Compound	Method	Valence offset (film less substrate) [eV]	Conduction offset (film less substrate) [eV]
rubidium chloride (100) [Fm-3m]/lutetium oxide (100) [Ia-3] heterostructure	r2SCAN+rVV10 with HSE06 band edges	-1.17	-0.596